We ran DFT-r2SCAN on the (010) surface of Ir2S3 (Pbcn) (9.0 Å film) and found that its electron affinity χ is 5.33 eV.
We ran DFT-HSE06 on the neutral cadmium vacancy in monoclinic Zn2CdO3 (#9) (36-atom cell, from the pure elements) (remark: doubtful: it includes the strain energy of another functional's geometry) and found that its formation enthalpy is 5.91 eV.
We ran DFT-HSE06 on the (110) L21 SnPd2Mn surface (6.7 Å film) and found that its magnetization M is 1.18 μB per atom.
When a neutral iridium self-interstitial in trigonal Al3Ir2 (#164) (45-atom cell, Al-rich) is calculated with r2SCAN+SOC, the formation enthalpy is -0.06 eV.
When the neutral nickel vacancy (site 1 of 3) in tetragonal ZnNi4Y2As3 (#115) (30-atom cell) is calculated with DFT-r2SCAN, the mean outward relaxation of the nearest neighbours around the defect is -0.025 angstrom and the maximum host-atom displacement is 0.069 angstrom.
When the (110) tetragonal Rh5Ir4 surface (#139) (11.4 Å film) is calculated with DFT (LDA), the near-Fermi-level density of states (DOS, window half-width ≈ 0.2 eV) is 1.204 states/eV per atom.
When the (010) orthorhombic Cu2NiSc3 surface (#65) (20.2 Å film) is calculated with r2SCAN+rVV10, the WF is 3.61 eV.
When Pb substituting for Sn in a sheet of Hf2SnSe6 (1 in 4) is calculated with DFT-HSE06, the electron affinity χ is 5.85 eV.